Calculated properties

DFT (PBEsol) run on sphalerite-structure BeO:Mg (41.7 at.% of cations), fully relaxed, single Be28Mg20O48 SQS (remark: not checked against measurements) finished: total energy relative to the wurtzite structure = 32.4 meV per formula unit
G0W0@ωB97X-D3(BJ)//ωB97X-D3(BJ) run on gaseous Sc(OAc)3, name: tris(acetato)scandium (remark: not checked against measurements) finished: binding energy of occupied level 1, counted from the highest, with levels of like energy grouped = 11.2 eV, binding energy of occupied level 2, counted from the highest, with levels of like energy grouped = 11.4 eV, binding energy of occupied level 3, counted from the highest, with levels of like energy grouped = 11.9 eV, binding energy of occupied level 4, counted from the highest, with levels of like energy grouped = 12.3 eV, binding energy of occupied level 5, counted from the highest, with levels of like energy grouped = 14.1 eV, binding energy of occupied level 6, counted from the highest, with levels of like energy grouped = 14.7 eV
LAK on r²SCAN geometries run on amorphous Ga-Zn mixed oxide with a molar Ga-to-Zn ratio of 2:1, O atom (bonded to 3 Ga and 1 Zn; 3.70 Å from the defect) at an O vacancy (charge 0; the missing O was bonded to 2 Ga and 1 Zn; nearest metals Zn at 1.5 Å, Ga at 1.6 Å, Ga at 1.8 Å, Ga at 3.1 Å and Ga at 3.3 Å) (remark: such values missed their lab check; a learned potential made the glass) finished: C_Q (e²qQ/h) of ¹⁷O = 2.11 MHz
RPBE//r²SCAN+rVV10 run on otherwise clean Si(001)-(2×1) surface whose top layer is Ge, reaction C3H7* → H* + C3H6(g) (β-hydride elimination; the group's β H atom goes to a surface Ge atom that is two bonds from its site) at the two atoms of one dimer (Ge-C3H7 and Ge-H), 2.36 nm² supercell (remark: not checked against measurements; a state with two lone dangling bonds may have a lower, spin-polarized form) finished: ΔE_rxn (to separated products) = 1.34 eV, reaction energy with the products still adsorbed = 1.17 eV, desorption energy of the gas-phase product = 0.16 eV
BEEF-vdW on rev-vdW-DF2 geometries run on uncoated rutile-phase TiO2(110), ordered monolayer of the sulfonic acid C4H10O3S (R-SO3H → RSO3* + H*, R = butyl, H* on a surface anion), surface density 5.23 molecules per nm², 2 in each cell (remark: not checked against measurements; sensitive to the slab's thickness; not every molecule is bonded to the surface; protons moved, so the layer isn't quite the equation's product) finished: grafting energy per molecule from the vapour onto the ungrafted surface (favourable when negative) = -1.21 eV
r²SCAN+rVV10 run on OH-terminated α-cristobalite SiO2(101) with 4.9 single Si-OH groups per nm², band of the Si-O stretch of O bonded to Hf and Si (mixed with the bend of OH bonded to Hf and Si; one mode per cell) at the reacting site after the step O-HfCl3* + Me2NNH2 → O-HfCl2(NHNMe2)* + HCl (earlier: HfCl4 binds at O-H and loses Cl as HCl), cell area 1.6 nm² (remark: the product may have lower forms) finished: mean bond length ⟨r⟩ of the stretching bonds = 1.605 Å, Cartesian interatomic force constant along the bond = 26.4 eV/Å², fraction of the band's vibrational character from the assigned motion = 41 %
r²SCAN ΔSCF on r²SCAN+rVV10 geometries run on clean diamond(100) in the symmetric-dimer (2×1) structure, surface C atom (bonded to 3 C, and to Si of the adsorbate; 0.2 Å above the adsorbate-free surface's top heavy atom) beside reacted SiMe3Cl (split into C2H6ClSi (on C) and CH3 (on C)), coverage 0.99 × 10¹⁴ cm⁻² (remark: its lab check passed, but had no case like this; other products may be lower) finished: BE(C 1s) relative to E_vac of the surface prior to adsorption (single-line experimental calibration) = 290.21 eV, C 1s core-level shift with respect to the substrate line = -0.74 eV, initial-state C 1s chemical shift referenced to the substrate signal = -0.46 eV, relaxation contribution to the C 1s chemical shift with respect to the substrate peak = -0.28 eV
DD-RSH-CAM run on arsenic selenide (C2/m), Pt_i center (remark: a lower state may be missing; this method missed its lab check) finished: highest stable charge state = 2 e, lowest stable charge state = -2 e